Calculated properties

Calculations on a substitutional Zn impurity at the Al site in ordered In0.75Al0.25As [P-43m] (ordered phase of the alloy) with DD-RSH-CAM yield a minimum Zn–As interatomic distance in charge state -1 of 2.48 Å and a displacement of Zn from the lattice site in charge state -1 of 0.01 Å.